formula  space group  case  theory  remark  static dielectric constant κ
TiZrBa2N4  No. 99  -  DFT-r2SCAN  doubtful  30
TaAgCs2Se4  No. 70  -  DFT-PBEsol  -  7
ZnBe4Se5  No. 119  -  DFT-r2SCAN  -  8
KAsF6  No. 148  +3% uniaxial strain along [0001]  DFT-r2SCAN  -  6
KBrF2  No. 194  -  DFT-r2SCAN  -  5
HfGa2MgO6  No. 146  +2.4% uniaxial strain along [11-20], other dimensions held  DFT-PBEsol  -  17
Bi2OSe2  No. 36  -  DFT-r2SCAN  -  75
LiCuInAlSe4  I-4  -  DFT-PBEsol  doubtful  10